According to r2SCAN+U, CaLa$_3$Co$_2$O$_8$ [Cm, #8] has a calcium electric field gradient (V$_{zz}$) of -2.60 ×10²¹ V/m², an EFG asymmetry parameter η at the Ca site of 0.34, a Ca quadrupolar coupling magnitude of 2.57 MHz and a position of the highest-frequency peak in the calcium NQR spectrum of 0.544 MHz.

At the r2SCAN+U level, NaCuPd$_2$F$_8$ [C2/m, #12] shows a sodium electric field gradient (V$_{zz}$) of 1.08 ×10²¹ V/m², an EFG asymmetry parameter η at the Na site of 0.69, a Na quadrupolar coupling magnitude of 2.70 MHz, a position of the highest-frequency peak in the sodium NQR spectrum of 1.45 MHz, a copper electric field gradient (V$_{zz}$) of 27.8 ×10²¹ V/m² and an EFG asymmetry parameter η at the Cu site of 0.17.

According to r²SCAN, BiPtInO6 [P42nm] has a bismuth electric field gradient (V$_{zz}$) of 13.7 ×10²¹ V/m², an EFG asymmetry parameter η at the Bi site of 0.71, a Bi quadrupolar coupling magnitude of 140 MHz, a position of the highest-frequency peak in the bismuth NQR spectrum of 22.3 MHz, an indium electric field gradient (V$_{zz}$) of 6.36 ×10²¹ V/m² and an EFG asymmetry parameter η at the In site of 0.74.

At the r²SCAN level, nickel(II) bis(hydrogencyanamide) [Pnnm, #58] shows a hydrogen electric field gradient (V$_{zz}$) of 3.54 ×10²¹ V/m², an EFG asymmetry parameter η at the H site of 0.09, a H quadrupolar coupling magnitude of 0.245 MHz and a position of the highest-frequency peak in the hydrogen NQR spectrum of 0.189 MHz.